DFT results

AgW2O6 (Fm-3m, cubic) / PET-OMAD-S (machine-learned potential) / lowest optical phonon at the zone centre (negative if imaginary) -36.22 cm⁻¹